Task: estimate the r2SCAN+rVV10 result for the band of the Si-O stretch of OH bonded to Si (the higher in wavenumber of 2 such; one mode per cell) at the reacting site after the step Mg-O-H* + Hf(NMe2)4 → Mg-O-Hf(NMe2)3* + HNMe2 (earlier: MgCp2 binds at O-H and loses Cp as CpH, then H2O replaces the grafted group's Cp with OH, releasing CpH) on α-cristobalite SiO2(101) with a single-silanol density of 4.9 nm⁻² (1.6 nm² cell) (remark: the product may have lower forms).
Answer: average bond length for the stretching mode 1.605 angstrom and Cartesian force constant of the bonded pair projected onto the bond axis 29.6 eV/Å²